Q: What does PET-OMat-S (machine-learned potential) give for a tantalum-on-titanium substitution (Ta$_{\mathrm{Ti}}$) (next to 1 Pd and 13 Ti) in Ti$_4$Pd intermetallic (No. 139) (site fraction 1/20)?
A: The energy of substitution is 0.08 eV.

Task: estimate the DFT-PBEsol result for a bromine-on-boron substitution (Br$_{\mathrm{B}}$) in α-molybdenum diboride (No. 191) (site fraction 1/16).
Answer: energy of substitution 6.23 eV

Task: estimate the r²SCAN+rVV10 result for a lead-on-antimony substitution (Pb$_{\mathrm{Sb}}$) in Sb$_2$SiY$_4$ (No. 122) (site fraction 1/8).
Answer: energy of substitution 1.09 eV

Task: estimate the DFT (r2SCAN) result for an arsenic-on-sulfur substitution (As$_{\mathrm{S}}$) (next to 1 Mn and 2 Ni) in a sheet of manganese nickel sulfide MnNiS$_4$ (site fraction 1/24).
Answer: energy of substitution 0.95 eV

Q: What does DFT (r2SCAN) give for a selenium-on-tellurium substitution (Se$_{\mathrm{Te}}$) in silver cadmium tin telluride Ag$_2$CdSnTe$_4$ (No. 121) (site fraction 1/16)?
A: The energy of substitution is -0.22 eV.

Q: What does SevenNet-l3i5+D3(BJ) (machine-learned potential) give for a bismuth-on-hafnium substitution (Bi$_{\mathrm{Hf}}$) in hafnium selenide HfSe (No. 109) (site fraction 1/18)?
A: The energy of substitution is 3.87 eV.

Q: What does DFT (r2SCAN) give for Mo substituting for W in Sc2WRh9 (P4/mmm) (1 in 4)?
A: The energy of substitution is 0.14 eV.

Task: estimate the DFT (LDA) result for cobalt on a lattice site (Co$_{\mathrm{Ge}}$) in lonsdaleite germanium (site fraction 1/48) (remark: doubtful: it includes the strain energy of another functional's geometry).
Answer: energy of substitution 1.29 eV